Al(CH3)Cl2* fragmentation step giving AlCl2* + CH3* on an Mo(111) slab; r2SCAN+rVV10//rev-vdW-DF2 (remark: the same calculation in rev-vdW-DF2 missed its lab check); intrinsic activation energy of the surface step, from the adsorbed reactant: 0.58 eV; transition-state level on the energy profile, with the gas-phase reactant as zero: -3.44 eV
tr6-calcium disilicide, J ⟂ [11-20] within the (0001) surface plane, single crystal, Fuchs-Sondheimer-type diffuse surfaces with p = 0; r2SCAN + a Boltzmann size-effect model (remark: not checked against measurements; its bulk resistivity comes from a calculation that missed its lab check); resistivity of a 5 nm wide square wire at 295 K: 84.9 micro-ohm cm; resistivity of a 10 nm wide square wire at 295 K: 56.4 micro-ohm cm; resistivity of a 20 nm wide square wire at 295 K: 41.6 micro-ohm cm
non-crystalline In–Ga–Zn oxide with [In]:[Ga]:[Zn] = 3:1:1, O atom (bonded to 1 In, 1 Ga and 1 Zn at 1.81 to 2.05 Å), defect-free, melt-quenched sample 2; HSE06 on r2SCAN geometries (remark: such values missed their lab check; a learned potential made the glass); C_Q(¹⁷O): 4.20 MHz
hexagonal niobium disilicide (P6222), exactly stoichiometric; RPBE + transition-state theory with r2SCAN vibrations (remark: the same calculation in r2SCAN missed its lab check on diffusion in compounds; a lower path may exist); local Arrhenius slope −kB ∂ln D/∂(1/T) at 300 °C for net-transport, non-tracer D of whole formula units within the basal plane: 6.16 eV; common logarithm of the basal-plane net-transport diffusivity (not the tracer value) of whole formula units in cm²/s at 100 °C: -82.6; common logarithm of the basal-plane net-transport diffusivity (not the tracer value) of whole formula units in cm²/s at 300 °C: -53.5; common logarithm of the basal-plane net-transport diffusivity (not the tracer value) of whole formula units in cm²/s at 400 °C: -45.5
reaction Ir(CH2CHCH2)(CO)3(g) + SiH4(g) → Ir(SiH3)(CO)3(g) + CH3CHCH2(g); ωB97M-V//ωB97X-D3(BJ); κ_Eck at 100 °C for the highest-lying TS: 1.7; κ_Eck at 200 °C for the highest-lying TS: 1.4; κ_Eck at 300 °C for the highest-lying TS: 1.3; κ_Eck at 400 °C for the highest-lying TS: 1.2
IrO2⁻ formation by electron attachment to gas-phase IrO2I with loss of a neutral iodine atom; ωB97M-V//ωB97X-D3(BJ) (remark: not checked against measurements); thermodynamic threshold (T = 0 K): -1.16 eV
bare (111)-oriented gold surface, ordered monolayer of the thiol C11H25NS (R-SH → RS* + ½ H2, R = 11-aminoundecyl), molecular coverage 4.58 nm⁻², 1 per periodic cell; BEEF-vdW on rev-vdW-DF2 geometries (remark: not checked against measurements; without the herringbone reconstruction); work function of the bare surface: 5.34 eV
cubic niobium carbide (Fm-3m), vacancy-assisted ruthenium migration, substitutional on the Nb site, paired with V_Nb; optB86b-vdW on r2SCAN geometries (remark: not checked against measurements); solute–vacancy binding energy (positive = attractive): 0.19 eV